{"formula": "8-formula-unit KTaO3 perovskite supercell with 6 Nb substituted for Ta", "case": "single quasirandom supercell with Cm symmetry at zero stress", "xc": "HSE06 on r2SCAN+rVV10 geometries", "remark": "not checked against measurements; one mode may be slightly unstable", "theoretical band gap Eg [eV]": 3.47}
{"formula": "tetragonal Hf0.5Zr0.5O2 (P42/nmc) doped with nitrogen on 3.12% of the anion sites, charge-balanced by oxygen vacancies on 1.56% of the O sites", "case": "on a (001) polar-phase template at -2% epitaxial strain, in its own energetically favored orientation, one Hf16Zr16O61N2 quasirandom configuration", "xc": "GGA-PBEsol", "remark": "not checked against measurements", "theoretical band gap Eg (counting any defect levels) [eV]": 3.57}
{"formula": "GaN, layered hexagonal, buckling suppressed by constraint, cation-site dopants Sr (12.5%) and Zr (12.5%)", "case": "0 GPa, Ga36Sr6Zr6N48 quasirandom supercell, single configuration", "xc": "HSE06 on r2SCAN+rVV10 geometries", "remark": "this method missed its lab check", "theoretical band gap Eg (counting any defect levels) [eV]": 2.10}
{"formula": "polar orthorhombic (Pca21) Hf0.5Zr0.5O2 with Eu on 18.8% of the cation sites and compensating vacancies on 4.69% of the O sites", "case": "stress-free, one quasi-random Hf13Zr13Eu6O61 cell", "xc": "HSE06 on r2SCAN+rVV10 geometries", "remark": "not checked against measurements; the polar phase is strongly distorted; a more distorted form of the stress-free polar phase is lower; 4f levels left out", "theoretical band gap Eg (counting any defect levels) [eV]": 5.30}